{"formula": "elementary step Al(CH3)2F* + * → Al(CH3)F* + CH3* on Pt(111)", "xc": "harmonic transition-state theory on r2SCAN+rVV10//rev-vdW-DF2", "remark": "the same calculation in rev-vdW-DF2 missed its lab check on barriers; further bonds break past the saddle", "common logarithm of the reaction probability per molecule striking the surface from the gas at 300 °C": 0.0}
{"formula": "N substituting for O at the (101) twin boundary in monoclinic HfO2", "case": "charge state -1, one solute atom per 0.82 nm²", "xc": "DD-PBE0", "remark": "not checked against measurements; no finite-size charge correction", "lowest segregation energy, referenced to a substitutional site in bulk HfO2 (negative values favour segregation) [eV]": -0.19}
{"formula": "gaseous Sc(NH2)(NEtMe)2", "case": "name: amidobis(ethylmethylamido)scandium", "xc": "binary-encounter-Bethe (BEB) theory on G0W0 levels//ωB97X-D3(BJ)", "remark": "not checked against measurements", "electron-impact ionization rate constant (Maxwellian EEDF, Te = 2 eV) [m³/s]": 1.3e-15, "electron-impact ionization rate constant (Maxwellian EEDF, Te = 3 eV) [m³/s]": 8.5e-15, "electron-impact ionization rate constant (Maxwellian EEDF, Te = 5 eV) [m³/s]": 4.8e-14, "electron-impact ionization rate constant (Maxwellian EEDF, Te = 10 eV) [m³/s]": 2.3e-13}
{"formula": "gaseous MgCp(NHtBu)", "case": "name: (tert-butylamido)(cyclopentadienyl)magnesium", "xc": "PBE0-D3(BJ)//ωB97X-D3(BJ)", "remark": "not checked against measurements", "vertical ionization energy [eV]": 7.22, "IE_ad [eV]": 7.00}
{"formula": "α-cristobalite SiO2(101) at a single-silanol coverage of 4.9 groups/nm²", "case": "etch step (*O)SiF2(CH3) + HCl(g) → *OH + SiClF2(CH3)(g) (HCl breaking the last Si-O back bond), A_cell = 1.63 nm²", "xc": "rev-vdW-DF2//r2SCAN+rVV10", "remark": "not checked against measurements", "energy of adsorption before reaction (negative = favourable) [eV]": -0.33, "relative energy of the separated products (separated reactants = 0) [eV]": 0.42, "energy of the adsorbed products relative to the separated reactants [eV]": 0.10, "desorption energy of the gas-phase product [eV]": 0.32}
{"formula": "H-decorated V_Si near the HfSiO4/Si(001) interface", "case": "3.1 Å deep in Si, interface 1, top HfSiO4/Si(001) interface", "xc": "HSE06 hybrid DFT", "remark": "one site in one model; includes a wider rearrangement of the stack; this method missed its lab check", "0/-1 trap level above the silicon valence band edge [eV]": 0.75}
{"formula": "alpha-quartz GeO2", "case": "point defect Ti_{Ge}, charge +1, spin 1/2, about C1 symmetry, nucleus: Ge with 4 O at 1.73 to 1.76 Å, 4.36 Å from the atom with the most spin", "xc": "DD-PBE0 on HSE06 geometries", "remark": "a lower, rearranged state exists; the isotropic part lacks core polarization", "a_iso(⁷³Ge) [MHz]": 0.71, "⁷³Ge anisotropic hf coupling A_aniso (A∥ = A_iso + 2A_aniso) [MHz]": -0.01}
{"formula": "bare Cu(100)", "case": "one impact of a neutral 25 eV Ar atom, incident along the normal, on a line that passes 0.95 Å from Cu at the top and 1.75 Å from Cu at the top, slab at 0 K", "xc": "PBEsol molecular dynamics", "remark": "not checked against measurements; one trajectory, not a mean", "max. Ar depth relative to the highest host atom (positive below, negative above) [angstrom]": -0.44, "maximum recoil energy of any slab atom [eV]": 9.24}